Calculated properties

[r2SCAN] orthorhombic Sr2PdZn3 (space group No. 25): ΔHf = -0.40 eV per atom